| formula | case | method | remark | ΔΔE_ads vs. clean surface (positive = weaker binding) [eV] |
|---|---|---|---|---|
| BH3 on Cp-precovered Mo(110) (2.3 Cp/nm²) | lateral cell area: 1.75 nm² | rev-vdW-DF2 | this method missed its lab check on clean surfaces; the clean surface's cell may differ in width | -0.19 |
| SiH3SiH2 adsorbed on Ru(0001) with an F precoverage of 11.8 nm⁻² | lateral cell area: 1.02 nm² | RPBE//rev-vdW-DF2 | the same calculation in rev-vdW-DF2 missed its lab check on clean surfaces; an adsorbed state may be short-lived; an adsorbate has partly split | 3.16 |